Simulation summary

Q: What does HSE06 hybrid DFT give for the point defect Fe_Ge in zinc-blende GeSi [F-43m, no. 216] (ordered model, neutral) (remark: from a small supercell, whose images affect the defect strongly)?
A: The diagonal element of the isotropic on-site force-constant matrix of Fe is 14.9 eV/Å².

Task: estimate the RPBE ΔSCF on r2SCAN+rVV10 geometries result for an Al atom (in C2H6Al; bonded to 2 C, and to 2 Ru of the surface) of reacted AlMe2Cl (split into C2H6Al (on Ru) and Cl (on Al and Ru)) on bare RuAl(110) (coverage 1.00 per nm²) (remark: not checked against measurements; other products may be lower).
Answer: Al 2p3/2 XPS chemical shift vs. gas-phase Al(CH3)2Cl (its Al bonded to 2 C and Cl), corrected by adding the work function of the surface without the adsorbate -3.11 eV

Task: estimate the BEEF-vdW on rescaled rev-vdW-DF2 geometries result for inward diffusion of C at the Si-terminated IrSi(011) surface (axes b < a < c, 1.3 C atoms/nm², from its most stable site on the surface to that up to 2.15 Å deep) (remark: not checked against measurements).
Answer: overall ΔE‡ (no ZPE correction) 1.59 eV

Task: estimate the DFT (PBEsol) result for migration of the Pt interstitial in bixbyite In2O3 [Ia-3, no. 206] (path: the lowest for long-range travel, charge +2) (remark: depends on the cell's size; not checked against measurements).
Answer: migration barrier 1.29 eV, activation volume for migration (positive when the barrier increases with pressure) 7.6 Å3, strain derivative of the migration barrier for biaxial strain in the (001) plane (tensile positive), minimum over orientations -123 meV/%, maximum ∂Em/∂ε_biax over orientations, (001) plane, tensile strain positive -18 meV/%, minimum strain derivative of the migration barrier over orientations, uniaxial stress along [110] (tensile strain positive) -105 meV/% and largest (most positive) strain coefficient of the migration energy among orientations, under uniaxial tension along [110] 93 meV/%

Task: estimate the r2SCAN meta-GGA result for a Zn atom (neighbours O at 1.94, 1.95, 1.98 and 2.11 Å; H at 1.90 Å; nearest metal Zn at 2.69 Å; 1.9 Å from the defect) at interstitial H (charge 0; as H on metal; nearest metals Zn at 1.7 Å, Zn at 1.9 Å, Ga at 3.1 Å, Zn at 3.4 Å and Ga at 3.6 Å) in non-crystalline Ga-Zn oxide of metal composition Ga:Zn = 1:1 (remark: a learned potential made the glass; the structure isn't a minimum in HSE06; this form is never the stable one in HSE06).
Answer: Ns↑ − Ns↓ in the atom's PAW sphere -0.010 electrons, p-projected spin density integrated over the atomic PAW sphere -0.009 electrons and local d spin magnetization in the PAW sphere 0.060 electrons

Task: estimate the r2SCAN+rVV10 result for a surface O atom (bonded to Ga, and to Ta of the adsorbate; 0.2 Å below the adsorbate-free surface's top heavy atom) beside intact adsorbed TaCl5 on bare amorphous InGaZnO4 (coverage 0.86 per nm²) (remark: one small patch, and a learned potential made the glass; partly dissociated, with a bond stretched by over 18%; a bond of the surface opens).
Answer: O-Ga bond distance 1.82 Å and O–Ta bond length to the adsorbate 1.83 Å

Task: estimate the ωB97M-V//ωB97X-D3(BJ) result for gaseous CrMe⁻ (quintet, anion of: methylchromium).
Answer: electronic energy of the S = 3 state relative to the S = 2 state 0.31 eV

Q: What does optB88-vdW//rev-vdW-DF2 give for the reaction CH3NCH* → CH3N* + CH* on Mo/Si-terminated tetragonal MoSi2(110) (remark: not checked against measurements)?
A: The reaction energy E_rxn, non-interacting separate adsorbates is -0.98 eV.

Task: estimate the PBEsol + dilute-defect thermodynamics result for orthorhombic CaSi [Cmcm, no. 63] (0.2 at.% excess Si) (remark: the same calculation in r2SCAN missed its lab check on diffusion in compounds; a lower path may exist).
Answer: Ea^eff (V_Si, a axis, 300 °C), formation + migration 6.05 eV, Q_eff ∥ a (300 °C, Ca antisite-vacancy pair, formation + migration) 9.66 eV, Q_eff ∥ a (300 °C, Si antisite-vacancy pair, formation + migration) 1.33 eV, effective diffusion activation energy parallel to a at 300 °C, divacancy mechanism, including formation and migration terms 4.51 eV and effective diffusion activation energy Ea at 300 °C, Si self-interstitial mechanism, a direction, sum of formation and migration energies 1.80 eV

Task: estimate the ωB97M-V/C-PCM//B3LYP-D4 result for aqueous-phase oxidation of the Ge-H bond in the GeH(GeH3)F-H cluster model of Ge by the HO2⁻ anion (3 further explicit waters, etchant at 1 mol/L, multistep oxidation) (remark: this method missed its lab check; probably too high, as this functional overestimates saddles with a long O-O bond).
Answer: ΔG‡ of TS2 measured from the separated reactants at 25 °C (H–O formation with Ge–H and O–O scission) 99.7 kJ mol⁻¹

Q: What does DFT (PBEsol) give for Pd on Ru's site in hcp Ru [P63/mmc] (remark: this method missed its lab check)?
A: The formation energy relative to the unstrained crystal at -1.5% hydrostatic volume strain is 32 meV, the formation energy relative to the unstrained crystal at +1.5% hydrostatic volume strain is -33 meV, the change in defect formation energy at -2% biaxial strain in the (001) plane is 38 meV, the change in defect formation energy at +2% biaxial strain in the (001) plane is -50 meV, the change in defect formation energy at -1% strain under uniaxial stress along [100] is 7 meV and the change in defect formation energy at +1% strain under uniaxial stress along [100] is -9 meV.

Q: What does ωB97X-D3(BJ) give for gaseous ZnCl(OCH2CF3) (name: chloro(2,2,2-trifluoroethoxo)zinc)?
A: The zero-point vibrational energy is 1.327 eV.

Task: estimate the DD-PBE0 on HSE06 geometries result for the point defect C_Si in beta-Si3N4 [P6_3/m, no. 176] (charge -3, spin 1/2, about C1 symmetry, nucleus: Si with 4 N at 1.71 to 2.13 Å and 1 C at 1.94 Å, 1.94 Å from the atom with the most spin) (remark: this charge is never the stable one; the isotropic part lacks core polarization).
Answer: isotropic HFCC of ²⁹Si 28.2 MHz and b(²⁹Si) (A∥ = a + 2b) 1.61 MHz

Q: What does RPA@PBEsol//r2SCAN+rVV10 give for HF adsorbed on the α-quartz SiO2(0001) surface bearing 9.7 F atoms per nm² (coverage 0.70 per nm², intact) (remark: not checked against measurements)?
A: The E_slab+ads − E_slab − E_ads,free is -0.19 eV.

Task: estimate the HSE06 hybrid DFT result for the (Va_Al–B_Al) defect complex in wurtzite AlN (charge -2, spin 1/2, about C1 symmetry, nucleus: N with 1 B at 1.59 Å and 2 Al at 1.94 to 1.95 Å, with the most spin).
Answer: p-projected spin magnetization within the atom's PAW sphere 0.530 electrons

Q: What does r2SCAN+rVV10 give for one He atom in non-crystalline Al2O3 (at one cell's lowest site, centred 2.59 Å from the nearest atom of the undisturbed glass, closest contact He to O 2.63 Å, at rest) (remark: a learned potential made the glass)?
A: The Bader charge on He is -0.02 e, the Δr_max of the host atoms is 0.04 Å and the distortion energy of the glass matrix is 0.00 eV.

Q: What does RPBE on r2SCAN+rVV10 geometries give for Ru on free-standing 1L h-BN with a single-ring hexavacancy (remark: the same calculation in r2SCAN+rVV10 missed its lab check)?
A: The E_sheet + E_free atom − E_sheet+atom at the most stable site is 5.79 eV and the energy of the lowest-energy site referenced to the adatom on the pristine sheet is -5.45 eV.

Task: estimate the HSE06 hybrid DFT result for the point defect Ni_i in m-HfO2 (charge -1, spin 1/2, about C1 symmetry, nucleus: O with 1 Ni at 1.94 Å and 3 Hf at 2.07 to 2.15 Å, 1.94 Å from the atom with the most spin) (remark: this charge is never the stable one).
Answer: a_iso(¹⁷O) -30.6 MHz, ¹⁷O axial hyperfine parameter b with A∥ = a + 2b -10.8 MHz, electric quadrupole interaction constant eQV_zz/h of O-17 -1.64 MHz, quadrupole asymmetry parameter 0.42, ∫(ρ↑ − ρ↓) dV over the atom's Voronoi cell 0.055 electrons and Ns↑ − Ns↓ in the atom's PAW sphere 0.004 electrons

Q: What does ωB97M-V/SMD//B3LYP-D4 give for HF2⁻ attack on GeH2(SiH3)–H (molecular model of SiGe) in water with rupture of the Ge–H bond (3 further explicit waters, etchant at 1 mol/L, direct path with no adduct) (remark: this method missed its lab check)?
A: The Eel(reactant complex) − Eel(separated reactants) is -18.2 kJ mol⁻¹, the electronic energy of the transition state relative to the separated reactants (Ge-F forms, Ge-H breaks and H transfer) is 83.3 kJ/mol and the electronic energy of the post-reaction complex with respect to the separated reactants is -18.4 kJ mol⁻¹.

Q: What does r2SCAN-D4//ωB97X-D3(BJ) give for the gas-phase dissociative ionization e⁻ + GeMe3(OSiMe3) → GeMe2(OSiMe3) + CH3⁺ + 2 e⁻ (remark: not checked against measurements)?
A: The thermodynamic threshold energy at 0 K is 13.31 eV.

Task: estimate the RPBE result for the point defect Va_Cu in orthorhombic Cu3Al [Pmmn, no. 59] (with the a axis shorter than b) (remark: the same calculation in r2SCAN missed its lab check on diffusion in compounds).
Answer: migration energy along a 0.74 eV, diffusion activation energy Q along the a axis, defect formation plus migration, stoichiometric composition at 300 °C 1.62 eV, migration energy Em (∥ b) 0.71 eV, activation energy for diffusion along b (formation + migration), stoichiometric crystal at 300 °C 1.59 eV, activation energy for b-axis migration, measured from the lowest-lying metastable configuration on the path 0.68 eV and c-axis migration barrier 0.75 eV

Q: What does HSE06 (partly with r2SCAN force constants) + T-matrix and Boltzmann transport give for the point defect Au_Ga in alpha-GaN (charge +1, 3 unpaired electrons, no free-carrier scattering, averaged over directions) (remark: the same calculation in r2SCAN missed its lab check on dopants that give free carriers; the defect's scattering is probably a little low; leaves out scattering by the defect's spin or reorientation; from a small supercell, whose images affect the defect strongly)?
A: The threshold defect concentration (10% decrease in lattice thermal conductivity κ_lat, 300 K) is 2.3e+18 cm⁻³ and the threshold defect concentration (50% decrease in lattice thermal conductivity κ_lat, 300 K) is 4.8e+19 cm⁻³.

Q: What does r2SCAN+rVV10 give for the reaction B-O + H2O → B-OH + H-O of one molecule with one B-O bond in boron-doped amorphous silica (4 B per 15 Si, Si30B8O72 supercell) (at one 1.36 Å bond picked for a low transition state, with the attacked B bonded to 3 O, and the leaving O to 1 B and 1 Si at an angle of 141° to the bond) (remark: not checked against measurements; the glass is a bond-switching model)?
A: The energy of the molecular precursor state relative to the gas-phase molecule plus the empty glass is -0.58 eV.

Task: estimate the a collision-limit estimate on PBE0-D3(BJ) result for the gas-phase reaction Mo(NtBu)2Cl2 → Mo(NtBu)2Cl + Cl (remark: not checked against measurements).
Answer: log₁₀ of the upper-bound high-pressure-limit rate coefficient in s⁻¹ at 200 °C -27.5, log₁₀ of the upper-bound high-pressure-limit rate coefficient in s⁻¹ at 300 °C -19.6 and log₁₀ of the upper-bound high-pressure-limit rate coefficient in s⁻¹ at 400 °C -14.0

Q: What does r2SCAN+rVV10 give for antipolar o-HfO2 (Pbca) with 3.12% Mg cation substitution compensated by 1.56% vacancies on the O sublattice (stress-free, one quasi-random Hf31MgO63 cell)?
A: The effective coordination of Mg atoms is 5.9, the mean interatomic distance from Mg to its bonded neighbors is 2.127 Å, the effective coordination of Hf atoms is 6.8, the mean interatomic distance from Hf to its bonded neighbors is 2.130 Å, the effective coordination of O atoms is 3.4 and the mean interatomic distance from O to its bonded neighbors is 2.128 Å.

Task: estimate the r2SCAN+rVV10 result for monoclinic (P21/c) Hf0.5Zr0.5O2 with Al on 12.5% of the cation sites, Ti on 6.25% of the cation sites and compensating vacancies on 3.12% of the O sites (stress-free, one quasi-random Hf13Zr13Al4Ti2O62 cell).
Answer: effective coordination of Ti atoms 5.5, mean interatomic distance from Ti to its bonded neighbors 1.963 Å, effective coordination of O atoms 3.2 and mean interatomic distance from O to its bonded neighbors 2.075 Å

Task: estimate the harmonic transition-state theory on optB88-vdW//rev-vdW-DF2 result for the reaction Sc(CH3NC(CH3)NCH2)Cp2* → ScCp2* + CH3NC(CH3)NCH2* on Al/Sc-terminated Al3Sc(111) (remark: the same calculation in rev-vdW-DF2 missed its lab check on barriers; the barrier may be far too high, as the path may not begin at the reactant's lowest pose).
Answer: log10 of the forward rate constant in s⁻¹ at 200 °C 5.8, log10 of the forward rate constant in s⁻¹ at 300 °C 6.7, log10 of the forward rate constant in s⁻¹ at 400 °C 7.4 and log10 of the reverse rate constant in s⁻¹ at 300 °C, per site at unit coverages 3.8

Q: What does ωB97X-D3(BJ) give for the BCl2I···AlClI2 product complex formed by gas-phase ligand exchange between BCl3 and AlI3 (singlet)?
A: The Al-Cl bond distance (bond that forms during the reaction) is 2.10 Å and the Al-Cl Mayer bond order (bond formed by the reaction) is 1.19.

Q: What does r2SCAN meta-GGA give for the 17 O atoms (those within 4 Å of the defect) at an O vacancy holding one H (charge -1; as H on metal; the missing O was bonded to 3 Ga; nearest metals Ga at 1.3 Å, Ga at 1.6 Å, Ga at 2.6 Å, Ga at 3.5 Å and Ga at 3.5 Å) in amorphous Ga2O3 (a-Ga2O3) (remark: not checked against measurements; a learned potential made the glass; metals trap two of the electrons, and in HSE06 such forms are almost never as stable as charge +1; without the cell's charged background, about 0.2 eV higher per unit of positive charge)?
A: The mean initial-state ΔEB(O 1s) relative to the same atoms with no defect is -0.26 eV.

Q: What does HSE06 on r2SCAN+rVV10 geometries give for Pca2₁ Hf0.5Zr0.5O2 with 9.38% Mg on cation sites, compensated by vacancies on 4.69% of O sites (stress-free, one quasi-random Zr15Hf14Mg3O61 cell) (remark: not checked against measurements)?
A: The calculated E_gap (counting any defect levels) is 5.22 eV.

Q: What does optB88-vdW//rev-vdW-DF2 give for the reaction Mo(NH2)Cp2* → MoCp2(NH)* + H* on Mo/N-terminated β-Mo2N(001) (remark: the same calculation in rev-vdW-DF2 missed its lab check)?
A: The activation energy from the adsorbed reactant is 1.19 eV.

Task: estimate the PBE0-D3(BJ)//ωB97X-D3(BJ) result for gaseous AlF3 (name: aluminium trifluoride) (remark: not checked against measurements).
Answer: vertical electron affinity (VEA) 0.31 eV, electron affinity E(optimized neutral) − E(optimized anion) 1.06 eV and anion vertical electron detachment energy (VEDE) 2.24 eV